{"formula": "amorphous InGaZnO4 (cooled at 270 K/ps)", "case": "O atom (bonded to 1 In, 1 Ga and 1 Zn at 1.87 to 2.14 Å), defect-free, quenched sample 7", "xc": "r²SCAN", "remark": "such values missed their lab check; a learned potential made the glass", "¹⁷O quadrupolar coupling constant C_Q [MHz]": 3.30, "asymmetry parameter of the nuclear quadrupole interaction": 0.48}
{"formula": "amorphous In-Ga-Zn oxide (In:Ga:Zn = 4:1:1)", "case": "O atom (bonded to 3 In at 2.08 to 2.13 Å), defect-free, quenched sample 3", "xc": "r²SCAN with semicore states", "remark": "such values missed their lab check; a learned potential made the glass", "¹⁷O quadrupolar coupling constant C_Q [MHz]": 5.38}
{"formula": "amorphous In-Ga-Zn oxide (In:Ga:Zn = 1:1:2)", "case": "O atom (bonded to 4 In; 3.52 Å from the defect) at an O vacancy holding one H (charge +1; as H on metal; the missing O was bonded to 2 In and 2 Zn; nearest metals Zn at 1.9 Å, In at 2.1 Å, In at 2.5 Å, Zn at 3.0 Å and Ga at 3.4 Å)", "xc": "r²SCAN", "remark": "such values missed their lab check; a learned potential made the glass", "¹⁷O quadrupolar coupling constant C_Q [MHz]": -2.02, "asymmetry parameter of the nuclear quadrupole interaction": 0.58}